Computed values

AgGaNb₂S₅ (silver gallium niobium sulfide) [No. 11] / r2SCAN+rVV10 / enthalpy of formation: -1.00 eV atom⁻¹